[PBEsol on r²SCAN+rVV10 geometries] vacuum-separated HfO₂ (1̄11) slab containing 5 cation layers and constructed from the monoclinic structure (space group P21/c), surface loading of 6 H₂O for every 44 Å² of each face (remark: not checked against measurements): E_rel w.r.t. monoclinic P21/c bulk and H₂O(g) at 0 K = -293.4 meV per cation
[one-shot HSE06 on r²SCAN+rVV10 orbitals and geometries] unsupported 2-cation-layer ZrO₂ (110) slab cleaved from the tetragonal P42/nmc phase, indices for (a, b, c) = (3.6, 3.6, 5.2) Å, 2 H₂O(ads) per 26 Å² on each side (remark: not checked against measurements): E_rel w.r.t. monoclinic P21/c bulk and H₂O(g) at 0 K = 10.7 meV per cation, energy of the uncleaved crystal above the bulk monoclinic phase (space group P21/c) = 96.6 meV per cation
[LDA on r²SCAN+rVV10 geometries] vacuum-separated Hf₀.₅Zr₀.₅O₂ (1̄01) slab containing 8 cation layers and constructed from the monoclinic structure (space group P21/c), Hf/Zr alternating plane by plane, after adsorption of 3 H₂O per side per 35 Å² cell (remark: not checked against measurements): E_rel w.r.t. monoclinic P21/c bulk and H₂O(g) at 0 K = -186.8 meV per cation